Simulation summary

We ran r2SCAN meta-GGA on UNCl (P4/nmm) (remark: doubtful) and found that its average DOS within approximately ±0.4 eV of the Fermi level is 0.653 states/eV per atom and its spin polarization ratio near the Fermi energy is 99.91 %.

We ran BEEF-vdW on substitutional Si on the C site (SiC) in AlC2Nb4Sn (P-6m2, #187) (1 of 8 replaced) and found that its average DOS within approximately ±0.4 eV of the Fermi level is 0.507 states/eV per atom.

When Ag substituting for Zn in CdZnTe2 (P3m1) (1 in 9) is calculated with HSE06 hybrid DFT, the calculated widest DOS gap near the Fermi level E_F is 1.591 eV and the calculated highest occupied to lowest unoccupied eigenvalue gap is 0.000 eV.

When substitutional Al on the Zn site (AlZn) (site 1 of 2) in ordered Mg0.2Zn0.8Te (I-4m2, #119) (1 of 12 replaced) is calculated with HSE06 hybrid DFT, the calculated widest DOS gap near the Fermi level E_F is 2.067 eV and the calculated highest occupied to lowest unoccupied eigenvalue gap is 0.000 eV.

When CuGa5O8 (F-43m, #216) is calculated with HSE06 hybrid DFT, the maximum site-projected spin moment is 0.000 μB.

We ran v2-sregTM on CrNi3 (P4/mmm, #123) and found that its average DOS within approximately ±0.4 eV of the Fermi level is 1.417 states/eV per atom.

We ran DFT (PBEsol) on a C4Hf5N(1 0 0) slab (C2/m, #12) (film thickness 18.7 Å) and found that its γ_surf is 4.3 J/m2.

When Pb substituting for Sn in Mg2SnSiP4 (I-4) (1 in 8) is calculated with LC-ωPBE, the calculated widest DOS gap near the Fermi level E_F is 6.634 eV and the calculated highest occupied to lowest unoccupied eigenvalue gap is 6.634 eV.

When a sheet of LiCN4H2O (P-1, #2) (layer count 1) is calculated with r²SCAN+D4 (remark: doubtful), the effective mass of electrons is 5.12 m_e.

When a sheet of ordered In0.5Ga0.5S (P63mc, #186) (layer count 1) is calculated with rev-vdW-DF2, the formation energy is -0.6 eV atom⁻¹.

When a Br3CsK2(0 1 0) slab (Immm, #71) (film thickness 6.9 Å) is calculated with DFT (PBEsol), the electron affinity (EA) is 1.4 eV.

We ran r²SCAN+SOC on substitutional Hf on the Y site (HfY) (site 4 of 4) in InN8Sc3Y4 (Imm2, #44) (1 of 8 replaced) (remark: doubtful) and found that its substitution energy E_sub is -0.4 eV.